the reaction SiH3OCH3* → CH3O* + SiH3* on Si-terminated ZrSi2(021) (axes c < a < b) | rev-vdW-DF2 | O-Si distance in the transition state (breaking bond): 2.45 Å | magnitude of the transition state's imaginary frequency (rigid slab): 200 cm-1 | net Bader charge on the adsorbate in the transition state: -1.09 e | zero-point correction to the forward barrier: -0.05 eV
trinickel silicide in Pm-3m, cubic, one Cl atom captured by the Ni monovacancy | r2SCAN (remark: not checked against measurements; the small cell strains the interstitial, raising its energy) | log10 of the vacancies per host atom needed to trap half of the Cl (100 °C): -55.8 | log10 of the vacancies per host atom needed to trap half of the Cl (400 °C): -30.6 | log10 of the vacancies per host atom needed to trap half of the Cl (800 °C): -19.0
Pca2_1 Hf0.5Zr0.5O2 (100) slab in vacuum (6 cation layers), P ∥ c, alternating Hf/Zr planes, 1×2 supercell, unpassivated, 2 Sc_Hf + 1 V_O per 51 Å² cell, dopants in the topmost cation layer of the face with the lower pre-doping vacuum level | one-shot HSE06 on r2SCAN+rVV10 orbitals and geometries (remark: not checked against measurements) | solution energy (taking up bixbyite Sc2O3 and giving off monoclinic HfO2): -0.006 eV per Sc
monolayer MoS2 with an areal density of 8.6 nm⁻² of O substituted on the S sublattice, recoil ejection of MoO from the surface, outward-normal kick to the whole MoO group incl. shared ligands, 3 Mo-S, 2 Mo-O and 2 O-Mo bonds to the surface, Mo 1.63 Å below the highest atom, 1.40 nm² cell, 0 K, one trajectory, 18.8 eV recoil | r2SCAN molecular dynamics | magnetic moment within the MoO's atomic spheres (at 86.98 fs): 2.59 μB | magnetic moment within the MoO's atomic spheres (at 107.1 fs): 2.51 μB | magnetic moment within the MoO's atomic spheres (at 129.14 fs): 2.98 μB | magnetic moment within the MoO's atomic spheres (at 153.56 fs): 2.76 μB | magnetic moment within the MoO's atomic spheres (at 179.08 fs): 2.85 μB | magnetic moment within the MoO's atomic spheres (at 206.17 fs): 3.02 μB
thermal ALD of Pt on Pt(111) from Pt(MeCp)(CH3)3, then H2O, doses: 10 Pa for 2 s then 100 Pa for 10 s, with 5 s purges | a mean-field microkinetic model on RPBE//rev-vdW-DF2 (worse than guessing on published processes) (remark: this model missed its lab check; the model has no sink for the precursor's carbon, so any that stays limits growth; no growth of Pt; that may be false, as this functional puts deposition too far uphill) | net Pt growth per cycle (100 °C): 0.00 atoms/nm² | net Pt growth per cycle (200 °C): 0.00 atoms/nm² | net Pt growth per cycle (300 °C): 0.00 atoms/nm² | net Pt growth per cycle (400 °C): 0.00 atoms/nm²
a C dangling bond (backed by three Si) near the interface of SiO2 on the polar faces of 4H-SiC (model 3), 0.8 Å into the 4H-SiC from interface 2, the C face, (000-1), of 4H-SiC against SiO2, total charge +1, reaction: C-H + H in a bond of the channel → bare C + H2 | HISS + transition-state theory with a kT/h prefactor (remark: one path at one site in one model; the bonds that change differ from those named; the same calculation in HSE06 missed its lab check) | log10 of the zero-point-corrected forward rate per second (at 125 °C): -16.7 | log10 of the zero-point-corrected forward rate per second (at 400 °C): -4.4
w-aluminum nitride, substitutional Y on the Al site complexed with a N vacancy defect (Y_{Al}–Vac_{N}), charge +3, atom: N with 3 Al at 1.87 to 1.88 Å and 1 Y at 2.14 Å, 2.1 Å from the defect | r2SCAN | Bader charge of N (ground state): -2.22 e | change in the Bader charge of N (from the perfect crystal): 0.18 e
ordered Mg0.125Zn0.875Se in F-43m, cubic, Si in an interstitial position (Si_{i}), alloy with ordered site occupancies, growth conditions best suited to forming the defect, μ_Si − μ_Si(elemental) = 0 eV | r2SCAN with HSE06 band edges (remark: a lower state may be missing; not checked against measurements) | formation energy with Fermi level at valence band top (charge +2): 1.25 eV | formation energy with Fermi level at valence band top (charge +1): 2.69 eV | formation energy with Fermi level at valence band top (charge 0): 4.08 eV | formation energy with Fermi level at valence band top (charge -1): 6.49 eV | formation energy with Fermi level at valence band top (charge -2): 9.01 eV | formation energy with Fermi level in mid gap: 3.75 eV
zircon-type hafnium silicate, substitutional N on the O site complexed with substitutional Ti on the Hf site (N_{O}–Ti_{Hf}), charge 0, spin 1/2, about Cs symmetry, nucleus: Ti with 7 O at 2.01 to 2.27 Å and 1 N at 2.06 Å, part of the defect, 2.06 Å from the atom with the most spin | PBEsol on HSE06 geometries (remark: not checked against measurements) | quadrupole coupling eQVzz/h of ⁴⁷Ti: 36.8 MHz
alpha-aluminum oxide in R-3c, rhombohedral, substitutional Cl on the O site complexed with a native O interstitial (Cl_{O}–O_{i}), charge 0, spin 1/2, about C1 symmetry, nucleus: Al with 4 O at 1.77 to 1.85 Å and 1 Cl at 2.28 Å, 2.93 Å from the atom with the most spin | DD-PBE0 on HSE06 geometries (remark: this charge is never the stable one; the isotropic part lacks core polarization) | isotropic ²⁷Al hyperfine coupling a: -15.9 MHz | axial ²⁷Al hyperfine coupling b (A∥ = a + 2b): 0.88 MHz
bare monoclinic ZrO2(-111), ligand transfer O* + CF4 → O-CF3* + F*, which hands F to a top Zr atom (originally bonded to 6 O), 1.33 nm² cell | r2SCAN+rVV10 (remark: a lower form of the product was probably missed) | length of the new F-Zr bond in the product: 1.93 Å | length of the new C-O bond in the product: 1.32 Å
I/Al(100) with 3.1 I atoms nm⁻² adsorbed on the originally clean surface, removal of one surface atom as AlI3(g), cell area 1.27 nm² | RPBE//r2SCAN+rVV10 (remark: not checked against measurements; a rebuilt layer, which a real surface needn't reach; an upper bound) | removal energy (at the easiest site found, with any ligands taken from the surface): 0.84 eV
the gas-phase dissociative electron attachment e⁻ + MnCp(CO)2(OH2) → MnCp(CO)(OH2)⁻ (as loosely held pieces) + CO | PBE0-D3(BJ)//ωB97X-D3(BJ) (remark: not checked against measurements; the double hybrid and the other functionals disagree) | thermochemical threshold energy at 0 K: 0.39 eV
the reaction C2H5* → C2H4* + H* on Al-terminated Ni2Al3(10-11) | harmonic transition-state theory on r2SCAN+rVV10//rev-vdW-DF2 (remark: the same calculation in rev-vdW-DF2 missed its lab check on barriers) | log10 of the forward rate constant in s⁻¹ (200 °C): -0.2 | log10 of the forward rate constant in s⁻¹ (300 °C): 2.1 | log10 of the forward rate constant in s⁻¹ (400 °C): 3.7 | log10 of the backward rate constant in s⁻¹ (300 °C, per site at unit coverages): 0.0
argutite (germania), substitutional C on the O site (C_{O}), defect charge -1, spin moment 1 μB, 1×10²⁰ defects per cm³, phonon-electron scattering not included | HSE06 (partly with r2SCAN force constants) + T-matrix and Boltzmann transport (remark: the same calculation in r2SCAN missed its lab check on dopants that give free carriers; the defect's scattering is probably a little low; leaves out scattering by the defect's spin or reorientation) | lattice thermal conductivity at 300 K (perpendicular to c): 40.1 W/(m K) | lattice thermal conductivity at 300 K (along c): 64.5 W/(m K)
low-density a-InGaZnO4 model with ρ = 4.75 g·cm⁻³, O atom (neighbours Ga at 1.83 Å (which has 4 O), Ga at 1.87 Å (4 O), In at 2.36 Å (6 O)), defect-free, quenched sample 8, rearranged to a lower-energy structure, broadened by 1 eV, energy axis aligned to the experimental ZnO peak | r2SCAN with half a core hole (remark: not checked against measurements; a learned potential made the glass) | peak cross-section of the O K-edge absorption (1st of 3 peaks): 1.05 Mb | peak cross-section of the O K-edge absorption (2nd of 3 peaks): 0.76 Mb | peak cross-section of the O K-edge absorption (3rd of 3 peaks): 0.54 Mb